1. amorphous indium zinc oxide with an atomic In:Zn ratio of 1:2, Zn atom (neighbours O at 1.89, 1.96 and 1.99 Å; H at 1.76 Å; nearest metal Zn at 2.86 Å; 1.76 Å from the defect) at an O vacancy holding one H (charge +1; as H on metal; the missing O was bonded to 1 In and 2 Zn; nearest metals Zn at 1.9 Å, In at 2.0 Å, Zn at 2.0 Å, In at 3.2 Å and Zn at 3.3 Å): HSE06 ΔSCF on r²SCAN geometries (remark: not checked against measurements; a learned potential made the glass; without the cell's charged background, about 0.2 eV higher per unit of positive charge) XPS chemical shift ΔE$_{b}$ of the Zn 2p level relative to its mean in the defect-free film 0.31 eV
2. amorphous InGaZnO$_{4}$ (a-InGaZnO$_{4}$), Zn atom (with a share of the trapped electrons; neighbours O at 1.98, 2.01 and 2.04 Å; nearest metal Ga at 2.82 Å; 1.65 Å from the defect) at an O vacancy (charge 0; the missing O was bonded to 2 Ga and 1 Zn; nearest metals Ga at 1.6 Å, Zn at 1.6 Å, Ga at 1.7 Å, Zn at 3.1 Å and In at 3.3 Å): LAK ΔSCF on r²SCAN geometries (remark: not checked against measurements; a learned potential made the glass) XPS chemical shift ΔE$_{b}$ of the Zn 2p level relative to its mean in the defect-free film 0.11 eV
3. a-InGaZnO (In:Ga:Zn = 5:1:3), Zn atom (neighbours O at 1.92, 1.95 and 1.98 Å; H at 1.74 Å; nearest metal In at 3.21 Å; 1.74 Å from the defect) at an O vacancy holding two H (charge 0; as two H on metals; the missing O was bonded to 3 In and 1 Zn; nearest metals In at 2.0 Å, In at 2.5 Å, Zn at 2.5 Å, In at 2.7 Å and In at 2.8 Å): r²SCAN ΔSCF (remark: not checked against measurements; a learned potential made the glass; includes a lasting rearrangement of the glass) XPS chemical shift ΔE$_{b}$ of the Zn 2p level relative to its mean in the defect-free film -0.04 eV
4. a-InGaZnO (In:Ga:Zn = 1:3:2), Zn atom (neighbours O at 1.97, 2.04, 2.08 and 2.16 Å; nearest metal Ga at 3.15 Å; 3.43 Å from the defect) at interstitial H (charge +1; as a hydroxyl; nearest metals Ga at 2.4 Å, In at 2.7 Å, In at 2.7 Å, Ga at 3.0 Å and Zn at 3.3 Å): LAK ΔSCF on r²SCAN geometries (remark: not checked against measurements; a learned potential made the glass; without the cell's charged background, about 0.2 eV higher per unit of positive charge) XPS chemical shift ΔE$_{b}$ of the Zn 2p level relative to its mean in the defect-free film 0.60 eV
5. amorphous In-Ga-Zn oxide (In:Ga:Zn = 3:1:2), Zn atom (neighbours O at 1.89, 2.03 and 2.08 Å; H at 1.63 Å; nearest metal Ga at 2.99 Å; 1.63 Å from the defect) at an O vacancy holding two H (charge 0; as two H on metals; the missing O was bonded to 1 In, 1 Ga and 2 Zn; nearest metals Zn at 1.9 Å, Ga at 1.9 Å, Zn at 2.2 Å, In at 2.8 Å and Ga at 3.4 Å): LAK ΔSCF on r²SCAN geometries (remark: not checked against measurements; a learned potential made the glass) XPS chemical shift ΔE$_{b}$ of the Zn 2p level relative to its mean in the defect-free film -0.08 eV
6. non-crystalline HfO$_{2}$ layer over a non-crystalline In$_{3}$GaZn$_{2}$O$_{8}$ underlayer, Zn atom (bonded to 3 O at 1.87 to 2.06 Å and 1 N at 1.94 Å; bonded to the added N; 1.3 Å into the amorphous In3GaZn2O8 from the interface) at N on O's site with added H (charge +2; 1.6 Å into the amorphous In3GaZn2O8 from the interface) in a stack: r²SCAN ΔSCF on HSE06 geometries (remark: atoms' shifts narrowly missed their lab check; one small model of the interface; includes a wider rearrangement of the stack; a lower structure may be missing) Zn 2p chemical shift from the average binding energy in the bulk-like region of the amorphous In$_{3}$GaZn$_{2}$O$_{8}$ in the absence of the defect -0.16 eV
7. OZn, V$_{\mathrm{O}}$-S$_{\mathrm{O}}$, charge +2, atom: Zn with 2 O at 1.87 Å and 1 S at 2.21 Å, 2.2 Å from the defect: HSE06 ΔSCF on r²SCAN geometries (remark: such values missed their lab check, which had only other elements) change in zinc 2p binding energy from its perfect-crystal value 1.87 eV
8. amorphous indium zinc oxide with an atomic In:Zn ratio of 1:5, Zn atom (with a share of the trapped electrons; neighbours O at 1.94, 1.98 and 2.06 Å; nearest metal In at 2.85 Å; 4.37 Å from the defect) at interstitial H (charge -1; as a hydroxyl; nearest metals Zn at 2.3 Å, Zn at 2.4 Å, Zn at 2.4 Å, Zn at 2.5 Å and In at 2.8 Å): LAK ΔSCF on r²SCAN geometries (remark: not checked against measurements; a learned potential made the glass; it may ionize in a larger cell; metals trap two of the electrons, and in HSE06 such forms are almost never as stable as charge +1; without the cell's charged background, about 0.2 eV higher per unit of positive charge) XPS chemical shift ΔE$_{b}$ of the Zn 2p level relative to its mean in the defect-free film -0.23 eV
9. a-InGaZnO (In:Ga:Zn = 2:1:2), Zn atom (with a share of the trapped electrons; neighbours O at 1.97, 2.02 and 2.19 Å; nearest metal Ga at 2.55 Å; 1.58 Å from the defect) at an O vacancy (charge 0; the missing O was bonded to 1 In, 1 Ga and 1 Zn; nearest metals Ga at 1.5 Å, Zn at 1.6 Å, In at 2.2 Å, Zn at 3.3 Å and Zn at 3.4 Å): r²SCAN ΔSCF (remark: not checked against measurements; a learned potential made the glass) XPS chemical shift ΔE$_{b}$ of the Zn 2p level relative to its mean in the defect-free film 0.26 eV
10. amorphous In-Zn oxide (In:Zn = 1:3), Zn atom (neighbours O at 1.87, 1.95 and 2.02 Å; H at 1.64 Å; nearest metal Zn at 2.75 Å; 1.64 Å from the defect) at an O vacancy holding one H (charge +1; as H on metal; the missing O was bonded to 4 Zn; nearest metals Zn at 1.7 Å, Zn at 2.0 Å, Zn at 2.4 Å, Zn at 2.6 Å and Zn at 3.4 Å): HSE06 ΔSCF on r²SCAN geometries (remark: not checked against measurements; a learned potential made the glass; includes a lasting rearrangement of the glass; without the cell's charged background, about 0.2 eV higher per unit of positive charge) XPS chemical shift ΔE$_{b}$ of the Zn 2p level relative to its mean in the defect-free film 0.08 eV
11. amorphous gallium zinc oxide with an atomic Ga:Zn ratio of 2:1, Zn atom (neighbours O at 1.92, 1.95, 2.07 and 2.09 Å; nearest metal Ga at 2.83 Å), defect-free quenched configuration #1: HSE06 ΔSCF on r²SCAN geometries (remark: not checked against measurements; a learned potential made the glass) XPS chemical shift ΔE$_{b}$ of the Zn 2p level relative to its mean in the defect-free film 0.12 eV
12. a-InGaZnO (In:Ga:Zn = 1:1:4), Zn atom (neighbours O at 1.97, 1.98 and 2.02 Å; H at 1.63 Å; nearest metal Zn at 2.63 Å; 1.63 Å from the defect) at an O vacancy holding two H (charge 0; as two H on metals; the missing O was bonded to 1 In and 3 Zn; nearest metals Zn at 1.9 Å, Zn at 2.1 Å, Zn at 2.3 Å, In at 2.6 Å and Zn at 3.1 Å): LAK ΔSCF on r²SCAN geometries (remark: not checked against measurements; a learned potential made the glass) XPS chemical shift ΔE$_{b}$ of the Zn 2p level relative to its mean in the defect-free film 0.31 eV
13. a-InGaZnO (In:Ga:Zn = 1:1:2), Zn atom (with a share of the trapped electrons; neighbours O at 1.96, 1.99 and 2.48 Å; nearest metal Zn at 2.40 Å; 1.63 Å from the defect) at an O vacancy (charge 0; the missing O was bonded to 1 In, 1 Ga and 2 Zn; nearest metals Zn at 1.6 Å, Zn at 1.7 Å, In at 2.1 Å, Ga at 2.9 Å and Ga at 3.7 Å): r²SCAN ΔSCF (remark: not checked against measurements; a learned potential made the glass; includes a lasting rearrangement of the glass) XPS chemical shift ΔE$_{b}$ of the Zn 2p level relative to its mean in the defect-free film 0.14 eV
14. a-InGaZnO (In:Ga:Zn = 1:3:6), Zn atom (with a share of the trapped electrons; neighbours O at 1.89 and 1.97 Å; nearest metal Ga at 2.37 Å; 2.52 Å from the defect) at an O vacancy holding one H (charge -1; as H on metal; the missing O was bonded to 2 Ga and 1 Zn; nearest metals Ga at 1.8 Å, Zn at 2.0 Å, Ga at 2.4 Å, Zn at 2.5 Å and Zn at 3.1 Å): r²SCAN ΔSCF (remark: not checked against measurements; a learned potential made the glass; it may ionize in a larger cell; metals trap two of the electrons, and in HSE06 such forms are almost never as stable as charge +1; without the cell's charged background, about 0.2 eV higher per unit of positive charge) XPS chemical shift ΔE$_{b}$ of the Zn 2p level relative to its mean in the defect-free film -0.14 eV
15. Si, Zn$_{\mathrm{Si}}$-Al$_{\mathrm{Si}}$, charge -1, atom: Zn with 3 Si at 2.32 to 2.33 Å and 1 Al at 2.75 Å, part of the defect: r²SCAN ΔSCF (remark: such values missed their lab check, which had only other elements; one k-point can split like atoms by about 0.3 eV; less sure, as charge may have moved towards the hole) Zn 2p core-level shift with respect to Zn_Si in the -2 charge state 1.01 eV, Zn 2p XPS shift due to final-state effects (referenced to zinc substituting for silicon in the -2 charge state) 0.11 eV
16. a-InGaZnO (In:Ga:Zn = 2:1:3), Zn atom (neighbours O at 1.92, 2.09 and 2.13 Å; H at 1.54 Å; nearest metal Zn at 3.04 Å; 1.54 Å from the defect) at an O vacancy holding one H (charge -1; as H on metal; the missing O was bonded to 1 In, 2 Ga and 1 Zn; nearest metals Ga at 1.3 Å, In at 1.7 Å, Zn at 2.7 Å, Ga at 3.1 Å and Zn at 3.3 Å): LAK ΔSCF on r²SCAN geometries (remark: not checked against measurements; a learned potential made the glass; metals trap two of the electrons, and in HSE06 such forms are almost never as stable as charge +1; without the cell's charged background, about 0.2 eV higher per unit of positive charge) XPS chemical shift ΔE$_{b}$ of the Zn 2p level relative to its mean in the defect-free film -0.10 eV
17. a-InGaZnO (In:Ga:Zn = 1:2:1), Zn atom (neighbours O at 1.94, 2.01 and 2.04 Å; H at 1.67 Å; nearest metal Ga at 2.85 Å; 1.67 Å from the defect) at interstitial H (charge -1; as H on metal; nearest metals Zn at 1.7 Å, Ga at 1.9 Å, Ga at 2.5 Å, Ga at 2.8 Å and Zn at 3.1 Å): r²SCAN ΔSCF (remark: not checked against measurements; a learned potential made the glass; usually not the lowest form at this charge; includes a lasting rearrangement of the glass; without the cell's charged background, about 0.2 eV higher per unit of positive charge) XPS chemical shift ΔE$_{b}$ of the Zn 2p level relative to its mean in the defect-free film 0.28 eV
18. amorphous indium zinc oxide with an atomic In:Zn ratio of 1:1, Zn atom (neighbours O at 1.89, 1.93 and 1.99 Å; H at 1.66 Å; nearest metal Zn at 2.95 Å; 1.66 Å from the defect) at interstitial H (charge -1; as H on metal; nearest metals Zn at 1.7 Å, In at 1.9 Å, Zn at 2.5 Å, Zn at 3.2 Å and In at 3.3 Å): HSE06 ΔSCF on r²SCAN geometries (remark: not checked against measurements; a learned potential made the glass; usually not the lowest form at this charge; without the cell's charged background, about 0.2 eV higher per unit of positive charge) XPS chemical shift ΔE$_{b}$ of the Zn 2p level relative to its mean in the defect-free film -0.26 eV
19. a-InGaZnO (In:Ga:Zn = 2:1:1), Zn atom (neighbours O at 1.98, 2.00, 2.11, 2.14 and 2.24 Å; nearest metal Ga at 2.85 Å; 2.56 Å from the defect) at interstitial H (charge +1; as a hydroxyl; nearest metals Ga at 2.4 Å, In at 2.5 Å, Zn at 2.6 Å, In at 2.6 Å and Zn at 3.0 Å): LAK ΔSCF on r²SCAN geometries (remark: not checked against measurements; a learned potential made the glass; without the cell's charged background, about 0.2 eV higher per unit of positive charge) XPS chemical shift ΔE$_{b}$ of the Zn 2p level relative to its mean in the defect-free film 0.20 eV
20. non-crystalline SiO$_{2}$ layer over a non-crystalline InGaZnO$_{4}$ underlayer, Zn atom (bonded to 5 O at 1.96 to 2.28 Å; 0.3 Å into the amorphous InGaZnO4 from the interface) in a stack: HSE06 ΔSCF (remark: atoms' shifts narrowly missed their lab check; one small model of the interface) core-level shift (CLS) of Zn 2p from its mean binding energy at interior sites of the amorphous InGaZnO$_{4}$ -0.03 eV